We ran PBE+D3(BJ) on Cl on the S site (Cl_S) in MoVS₂Se₂ (space group P6̄m2) (25% Cl) and found that its cell length a is 3.208 Å, its c is 12.23 Å, its mean distance between the dopant and its 3 nearest neighbours is 2.412 Å and its relative change in volume per atom is 1.312 %.
When a neutral Se vacancy defect (Vac_Se) in pyrite-type PdSe₂ (24-atom cell) is calculated with revPBE, the N(E) within ~0.4 eV of EF is 0.595 states/eV per atom.
We ran PBE on diamond cubic Si(001) (space group Fd3̄m) (8.2 Å film, hydrogen-capped) (remark: doubtful: it includes the strain energy of another functional's geometry) and found that its surface formation energy with respect to the bulk and H₂ molecules is 0.455 J/m^2.
When a two-dimensional structure of α-PtO₂ (space group P3̄m1) (4 layers) is calculated with LDA (VWN), the effective mass of electrons is 0.90 mₑ.
We ran RPBE on C54 TiGe₂(100) (space group Fddd) (3.8 Å film) and found that its N(E) within ~0.2 eV of EF is 0.659 states/eV per atom.
When La₂YAlO₆ (space group P2₁) is calculated with SevenNet-0 (machine-learned potential), the transverse sound velocity vt of the polycrystalline aggregate is 2.987 km/s and the elastic-constant Debye temperature TD is 400.7 K.
When the (010) surface of Sc2S3 (space group C2/m) (21.9 Å film) is calculated with PET-OMat-S (machine-learned potential), the specific surface energy is 0.45 J/m^2.
When PtCuAl₄ (space group P4/mmm) is calculated with PET-MAD-S 1.6 (machine-learned potential), the elastic stiffness coefficient c44 is 53.37 GPa, the Hill-averaged Poisson ratio is 0.308, the longitudinal sound speed in the polycrystalline material is 5.287 km/s, the transverse sound velocity vt of the polycrystalline aggregate is 2.786 km/s and the elastic-constant Debye temperature TD is 363.1 K.
We ran HSEsol on Y₆Sc₆In₃Si₂N₁₃ (space group P1) (far pair) (remark: doubtful) and found that its total magnetization of the cell is 0.222 Bohr magnetons and its highest spin magnetic moment among all atomic sites is 0.186 Bohr magnetons.
When bulk NiAs2 (β, rammelsbergite, marcasite type, Pnnm) is measured, the band gap is 0.05 eV (ceramic, approximate thermal gap from 400-500 K data, sintered sample, resistivity versus temperature). When the (010) surface of rammelsbergite (NiAs2) (space group Pnnm) (14.4 Å film) is calculated with r²SCAN, the theoretical Eg is 0.00 eV.
When AgHf2Sb3 (space group P-4m2) is calculated with PBE, the N(E) within ~0.4 eV of EF is 0.483 states/eV per atom.
We ran r²SCAN on a neutral N interstitial in NiAl7 (space group C2/m) (32-atom cell) and found that its N(E) within ~0.4 eV of EF is 0.337 states/eV per atom.
When a sheet of TaSnSe4 (space group P2/m) (2 layers) is calculated with PBE+D3(BJ), the work function Φ is 5.29 eV.
We ran r2SCAN0+D4 on ordered Mg₀.₂₅Cd₀.₂₅Zn₀.₅O (space group Amm2) and found that its theoretical largest spacing between adjacent energy levels near the Fermi level is 3.205 eV and its theoretical E_LUMO − E_HOMO is 3.205 eV.
When the (001) surface of IrCoGeSi (space group P21) (14.1 Å film) is calculated with r²SCAN, the specific surface energy is 1.45 J/m^2.
When NbWMo(112̄0) (space group P3m1) (11.2 Å film) is calculated with revPBE (remark: doubtful: it includes the strain energy of another functional's geometry), the specific surface energy is 2.62 J/m^2.
When Mn₃Co₃Si₂ (space group R3̄m) is calculated with LDA (remark: doubtful), the N(E) within ~0.4 eV of EF is 1.242 states/eV per atom, the spin polarisation of the electronic states near the Fermi level is 20.27 % and the highest spin magnetic moment among all atomic sites is 2.632 Bohr magnetons.
When ordered W₁.₅Mo₀.₅TaBP (space group Pm) is calculated with PBE, the V/N is 13.4 Å^3/atom.
We ran LDA on Nb (space group Im-3m) and found that its N(E) within ~0.4 eV of EF is 1.313 states/eV per atom.
We ran LDA on KHg2 (space group Imma) and found that its N(E) within ~0.4 eV of EF is 0.458 states/eV per atom.
When Pb on the Ba site (Pb_Ba) in cubic BaSnO₃ (space group Pm3̄m) (1 in 7) is calculated with PBEsol, the substitution energy E_sub is 4.23 eV.
We ran PBE on TaAs(100) (space group I4₁md) (5.1 Å film) (remark: doubtful: it includes the strain energy of another functional's geometry) and found that its specific surface energy is 2.27 J/m^2.
When beta-CoGa(110) (6.1 Å film) is calculated with MACE-MPA-0 (machine-learned potential), the specific surface energy is 1.48 J/m^2.
We ran PBE on the (11-20) surface of Ga2S3 (space group R-3c) (9.3 Å film) and found that its CBM depth below vacuum is 5.63 eV.
When ordered Ba₀.₂₅Sr₀.₂₅Ca₀.₅TiO₃ (space group I4/mmm) is calculated with PBEsol (remark: doubtful), the directionally averaged hole effective mass (harmonic mean) is 1.135 mₑ.
We ran PBE0@PBE on a two-dimensional structure of P-AuBr (4 layers) and found that its CBM depth below vacuum is 2.97 eV.
We ran LDA on GeBi₂Se₂Te₂ (space group R3m) and found that its V/N is 28.3 Å^3/atom.
When In₃Ga₃Sb₂As₄(010) (space group Cm) (12.8 Å film) is calculated with r²SCAN, the specific surface energy is 0.58 J/m^2.
We ran r²SCAN on CsLuS₂(112̄0) (space group R3̄m) (6.0 Å film) and found that its mean nearest-neighbor separation is 2.830 Å, its film thickness measured between the outermost atomic centers is 5.098 Å and its shortest interatomic distance is 2.535 Å.
When NiGe (space group Pmmn) is calculated with PBE, the N(E) within ~0.2 eV of EF is 0.327 states/eV per atom and the ⟨vF⟩ is 5.829 10⁵ m/s.
When ordered Ga₀.₂Al₀.₈As₀.₈P₀.₂ (space group I4̄) is calculated with PBEsol, the directionally averaged hole effective mass (harmonic mean) is 0.231 mₑ and the E_mix (ref. GaAl₄As₅ and GaAl₄P₅, both I4̄) is 0.044 meV per atom.
When the (100) surface of In2Te5 (space group I4/m) (8.0 Å film) is calculated with PBEsol, the theoretical lowest direct bandgap is 1.225 eV.